Task: estimate the r²SCAN result for GaCr (Pm-3m) (-1.6% uniaxial strain along [111]).
Answer: density of electronic states g(E) within roughly 0.4 eV on either side of the Fermi level 0.362 states/eV per atom, largest local magnetic moment (spin contribution) 3.639 μ_B, strain energy 2.481 meV per atom and σ_uniaxial (tensile > 0) -3.452 GPa

Task: estimate the HSE12s result for HfZrTa4Mo2C6 (Pm) (+0.75% biaxial strain in the (010) plane).
Answer: density of electronic states g(E) within roughly 0.4 eV on either side of the Fermi level 0.185 states/eV per atom